With MACE-MPA-0 (machine-learned potential), we obtain for Ru2Mo (#15) a volume of 14.5 Å3/atom.
Calculations on Zr2SSe2Te (#6) (+1.6% uniaxial deformation along [001]) with HSE12 yield a calculated minimum direct band gap of 0.801 eV.